Compound & Space group & System & Method & Remark & Result \\
\hline
H2CoSeO5 & No. 15 & -3% biaxial strain in the (001) plane, other dimensions held & PBE & - & average distance from each atom to its closest neighbor 1.481 Å; shortest center-to-vertex distance in the H coordination polyhedron 1.005 Å; longest H–neighbour distance in the first coordination sphere 1.005 Å \\
SmAuSi & No. 129 & on the lattice of SmRuSi & PBE & - & average distance from each atom to its closest neighbor 2.728 Å; mean bond length between the Au site and its 4 nearest neighbours 2.602 Å \\
AgCu3Pd2Sn2 & R3m & on the lattice of AgCu3Ni2Sn2 & PBEsol & - & average distance from each atom to its closest neighbor 2.551 Å; mean bond length between the Pd site and its 14 nearest neighbours 2.826 Å \\
Ta2NbSi6 & No. 21 & +2.4% biaxial strain in the (001) plane, other dimensions held & PBE & - & average distance from each atom to its closest neighbor 2.600 Å; shortest center-to-vertex distance in the Nb coordination polyhedron 2.634 Å; longest Nb–neighbour distance in the first coordination sphere 2.911 Å \\
InCu7O4 & No. 10 & +3% uniaxial strain along [001], other dimensions held & PBE & - & average distance from each atom to its closest neighbor 1.938 Å; shortest center-to-vertex distance in the In coordination polyhedron 2.575 Å; longest In–neighbour distance in the first coordination sphere 2.575 Å \\
ordered Sn0.75Si0.25O2 & No. 148 & on the lattice of Sn3GeO8 & PBE & - & average distance from each atom to its closest neighbor 1.952 Å; mean bond length between the Si site and its 6 nearest neighbours 1.873 Å \\
ZrSSe & - & nanosheet, on the lattice of SnSSe & r2SCAN & - & average distance from each atom to its closest neighbor 2.604 Å; vertical distance between the top and bottom atoms 3.178 Å; mean bond length between the Zr site and its 6 nearest neighbours 2.634 Å \\
GaAlWO6 & P-421m & +1% biaxial strain in the (001) plane, other dimensions held & PBE & - & average distance from each atom to its closest neighbor 1.924 Å; shortest center-to-vertex distance in the Ga coordination polyhedron 1.994 Å; longest Ga–neighbour distance in the first coordination sphere 2.043 Å \\
GeSi4C7 & No. 174 & +0.75% shear strain between [11-20] and [1-100] & PBE+D3(BJ) & - & average distance from each atom to its closest neighbor 1.673 Å; shortest center-to-vertex distance in the Ge coordination polyhedron 1.944 Å; longest Ge–neighbour distance in the first coordination sphere 1.952 Å \\
CdZnO2 & Pmc21 & +1.5% uniaxial strain along [100], other dimensions held & PBE & - & average distance from each atom to its closest neighbor 2.066 Å; shortest center-to-vertex distance in the Cd coordination polyhedron 2.222 Å; longest Cd–neighbour distance in the first coordination sphere 2.265 Å \\
ordered Ta0.5Nb0.5As0.5P0.5 & No. 44 & +2.25% shear strain between [001] and [010] & PBEsol & - & average distance from each atom to its closest neighbor 2.535 Å; shortest center-to-vertex distance in the Nb coordination polyhedron 2.511 Å; longest Nb–neighbour distance in the first coordination sphere 2.591 Å \\
defect chalcopyrite ZnGa2S4 & No. 82 & - & PBEsol & doubtful & average distance from each atom to its closest neighbor 2.290 Å; minimum nearest-neighbour distance for Ga 2.283 Å \\
Sb2SSeTe & - & nanosheet, +3% biaxial strain in its plane & PBE & - & average distance from each atom to its closest neighbor 2.906 Å; vertical distance between the top and bottom atoms 6.673 Å; shortest center-to-vertex distance in the Te coordination polyhedron 3.009 Å; longest Te–neighbour distance in the first coordination sphere 3.009 Å \\
Y3TlZnP4 & P-43m & +1.6% biaxial strain in the (001) plane, other dimensions held & PBE & - & average distance from each atom to its closest neighbor 2.655 Å; shortest center-to-vertex distance in the Zn coordination polyhedron 2.497 Å; longest Zn–neighbour distance in the first coordination sphere 2.497 Å \\
Sb2GaAs3 & No. 156 & on the lattice of In2GaAs3 & PBEsol & - & average distance from each atom to its closest neighbor 2.570 Å; mean bond length between the Sb site and its 4 nearest neighbours 2.673 Å \\
InSb5Al2N8 & No. 119 & on the lattice of InGa5Al2N8 & PBEsol & - & average distance from each atom to its closest neighbor 1.879 Å; mean bond length between the Sb site and its 4 nearest neighbours 2.107 Å \\